DFT results

| Compound | Symmetry | Case | Theory | Remark | Result |
|---|---|---|---|---|---|
| boron nitride (BN) | No. 216 | PKA on the N sublattice, bonded to 4 B, 184-atom cell at 0 K, kicked about 3° off [-1-1-1], 3° from pointing at a bonded neighbour, on a line that passes 0.1 Å from the B atom 1.6 Å ahead | r2SCAN molecular dynamics | - | maximum kinetic energy of any atom other than the PKA at a recoil energy of 32.6 eV 19.3 eV; maximum kinetic energy of any atom other than the PKA at a recoil energy of 35.7 eV 21.8 eV; maximum kinetic energy of any atom other than the PKA at a recoil energy of 42.8 eV 27.4 eV; maximum kinetic energy of any atom other than the PKA at a recoil energy of 51.4 eV 34.4 eV; maximum kinetic energy of any atom other than the PKA at a recoil energy of 61.6 eV 42.8 eV; maximum kinetic energy of any atom other than the PKA at a recoil energy of 74 eV 53.3 eV |
| bond-breaking step NH3* → NH2* + hydrogen adatom on rhodium (111) with a preadsorbed CO density of 9.9 nm⁻² | - | 1.01 nm² cell | rev-vdW-DF2 | not checked against measurements | reaction energy with each species adsorbed separately 1.11 eV |
| ordered Ga0.875Al0.125As | No. 216 | Bi(As) center, an ordered alloy, on the 16e site with 4 Ga neighbours at a mean 2.46 Å | HSE06 | - | single stable charge state of the dopant 0.00 e |
| wurtzite aluminium nitride | - | Si(Al)-Zr(Al) complex, in its lowest form at each charge | HSE06 | not checked against measurements | minimum eigenvalue of the elastic dipole tensor P(q = +1), electron chemical potential at the VBM (positive for a defect that expands the host) 4.7 eV; intermediate principal value of the elastic dipole tensor (positive = expansive) for charge state +1, Fermi level at the VBM 8.6 eV; maximum eigenvalue of the elastic dipole tensor P_ij for q = +1 and E_F = E_VBM (positive = expansive) 10.0 eV |
| amorphous-phase Ga2O3 | - | O atom (bonded to 3 Ga; 3.85 Å from the defect) at interstitial H (charge +1; as a hydroxyl; nearest metals Ga at 2.3 Å, Ga at 2.6 Å, Ga at 2.7 Å, Ga at 2.7 Å and Ga at 2.9 Å) | LAK on r2SCAN geometries | such values missed their lab check; a learned potential made the glass | C_Q (e²qQ/h) of ¹⁷O 5.51 MHz |
| amorphous InGaO_x (In/Ga = 3/1) | - | In atom (bonded to 5 O; 3.44 Å from the defect) at an O vacancy (charge +2; the missing O was bonded to 3 In; nearest metals In at 2.5 Å, In at 2.6 Å, In at 2.9 Å, Ga at 3.1 Å and In at 3.2 Å) | HSE06 on r2SCAN geometries | such values missed their lab check, which had only other elements; a learned potential made the glass; includes a lasting rearrangement of the glass | QCC C_Q for In-115 -335 MHz |
| 2×1-reconstructed Si(001) with unrebonded SB steps, otherwise H-terminated | - | reaction GaCl3(g) → GaCl2* + Cl* (dissociative adsorption) at two neighbouring atoms of a step's edge (bare Si and bare Si), 4.73 nm² cell | rev-vdW-DF2//r2SCAN+rVV10 | r2SCAN+rVV10 missed its lab check on barriers; a barrierless path may exist; a higher saddle may lie on the way; a spin crossing wasn't calculated; the saddle covers only a later part of the step; the saddle covers only part of the step | E_a,rev 0.43 eV |
| Ge on Hf's site near the interface of monoclinic HfO2(001) on amorphous SiO2 | - | 0.5 Å into the monoclinic HfO2 from interface 2, at a site bonded to 7 O | HSE06 | one site in one model; a metastable level; this method missed its lab check | vertical trap level, charge -1 to 0, above the monoclinic HfO2 valence band edge 2.60 eV; E_rel (q: -1 → 0, after the vertical transition) 1.98 eV; 1D configuration coordinate offset ΔQ, charge states 0/-1 5.2 amu^½ Å |
| amorphous In-Ga-Zn oxide (In:Ga:Zn = 4:2:3) | - | O atom (bonded to 2 In and 1 Zn; 3.16 Å from the defect) at an O vacancy (charge +2; the missing O was bonded to 1 In, 1 Ga and 1 Zn; nearest metals In at 2.3 Å, Zn at 2.7 Å, Zn at 2.7 Å, Ga at 3.2 Å and Ga at 3.4 Å) | r²SCAN | not checked against measurements; a learned potential made the glass; includes a lasting rearrangement of the glass; without the cell's charged background, about 0.2 eV higher per unit of positive charge; with the core hole its sign may differ | initial-state contribution to the O 1s binding energy shift from the average over O atoms in the defect-free film -0.35 eV; initial-state O 1s core-level binding energy shift relative to the same atom in the defect-free structure -0.18 eV |
| surface reaction CH3CH2CH2CH2_ads → CH3CH2CHCH2_ads + H_ads on single-crystal Ir(100) | - | - | RPBE//rev-vdW-DF2 | - | activation barrier relative to the adsorbed reactant 0.31 eV |
| reaction Al(CH3CH(CH2)CH3)3* → Al(CH3CH(CH2)CH3)2* + CH3CH(CH2)CH3* on Al/Ni-terminated NiAl(110) precovered with 1.2 iPr-amd per nm² | - | 1.64 nm² cell, iPr-amd: N,N'-diisopropylacetamidinate | harmonic transition-state theory on rev-vdW-DF2 | this method missed its lab check on clean surfaces' barriers; getting through the layer probably has a higher barrier; may be too fast, as any rise to the separated fragments isn't counted | base-10 logarithm of the reaction probability per incident gas molecule at 300 °C, if not blocked by the layer -6.7 |
| wurtzite gallium mononitride | No. 186 | Mn(Ga)-Sc(Ga) complex, charge +1, spin 3/2, about Cs symmetry, nucleus: Mn with 4 N at 1.85 to 1.96 Å, part of the defect and with the most spin | DD-PBE0 on HSE06 geometries | - | Voronoi spin population of the atom 2.954 electrons |
| α-aluminum(III) oxide | - | Tc(Al) center, net spin 2 μB at charge 0 and 1 μB at charge -1 | HISS | this method missed its lab check | (0/-1) level relative to the valence band maximum 6.08 eV; (0/-1) level's depth below the conduction band minimum 3.37 eV |
| baddeleyite-type hafnium(IV) oxide | - | C(O)-Sn(Hf) complex, in its lowest form at each charge | r²SCAN | not checked against measurements | minimum eigenvalue of the elastic dipole tensor P(q = +2), electron chemical potential at the VBM (positive for a defect that expands the host) -2.3 eV; intermediate principal value of the elastic dipole tensor (positive = expansive) for charge state +2, Fermi level at the VBM 15.1 eV; maximum eigenvalue of the elastic dipole tensor P_ij for q = +2 and E_F = E_VBM (positive = expansive) 23.7 eV |
| Si–C scission (cluster: Si(OH)3-CH3, model for: low-k OSG, etchant: aq. OH⁻) | - | no further explicit waters, etchant at 1 mol/L, associative path | r2SCAN-D4/SMD//B3LYP-D4 | this method missed its lab check; the change with temperature is unreliable; B3LYP-D4 and ωB97M-V disagree, so the saddle may be misplaced; with so few waters the barrier may be far off | decadic logarithm of the Eyring–Polanyi rate per bond in s⁻¹ at 80 °C with etchant at 1 mol dm⁻³ -3.8 |
| C | Fd-3m | Mg on C's site next to a vacancy of C, charge -1, spin 3/2, about C2h symmetry, nucleus: C with 4 C at 1.49 to 1.55 Å, 1.49 Å from the atom with the most spin, mean of 4 alike | HSE06 | the ground state is unsure | principal ¹³C hyperfine coupling constant of smallest magnitude -4.52 MHz; ¹³C hyperfine principal value A_2 (intermediate in magnitude) -5.61 MHz; ¹³C hyperfine tensor eigenvalue with the largest absolute value -5.87 MHz; core-polarization correction to the ¹³C Fermi-contact hyperfine coupling 0.54 MHz |